First-principles data

Crystal; Space group; System; Theory; Remark; top zone-centre optical mode [cm-1]
Ru2IrSi3; P4/mmm; -; HSE06; without LO-TO splitting; 453
Cd₄Zn₂STe₅; P3m1, no. 156; -; PBEsol; without LO-TO splitting; 274
HfTiVN₃; P3m1, no. 156; -0.8% biaxial strain parallel to (0001); r2SCAN; without LO-TO splitting; 584
Mg₃ZnSeTe₃; Cm, no. 8; -; HSE06; without LO-TO splitting; 288
HfZrSnC; P6̄m2, no. 187; -; PBEsol; without LO-TO splitting; 586
BaCrF₆; R3̄m, no. 166; at 8 GPa; PBEsol; without LO-TO splitting; 647
Ti₆Ga₂C; P4/mmm, no. 123; under uniaxial strain of +2% in the [001] direction, other dimensions fixed; PET-MAD-S 1.6 (machine-learned potential); without LO-TO splitting; 718
Ca₂Pt₃Sb; R3̄m, no. 166; -; PBEsol; without LO-TO splitting; 230
Sn5SSe4; C2/m; -; PET-MAD-S 1.6 (machine-learned potential); without LO-TO splitting; 167
CuNb₂Sb₃; P4̄m2, no. 115; +1.5% uniaxial strain parallel to [001]; HSE06; without LO-TO splitting; 225
BeZn3Te4; I-42m; +2% biaxial strain in the (001) plane, other dimensions held; PBEsol; without LO-TO splitting; 415
CdGa₂SiO₆; P3̄m1, no. 164; -; SevenNet-l3i5+D3(BJ) (machine-learned potential); without LO-TO splitting; 777
LuTaP₂; P6₃/mmc, no. 194; -; PBEsol; without LO-TO splitting; 387
matlockite-type SrFBr; P4/nmm, no. 129; -; r2SCAN; without LO-TO splitting; 294
Ca₄OS₃; Pmn2₁, no. 31; -; PET-MAD-S 1.6 (machine-learned potential); without LO-TO splitting; 375
MoPAs; Cmc2₁, no. 36; -2.25% biaxial strain parallel to (001); PBEsol; without LO-TO splitting; 451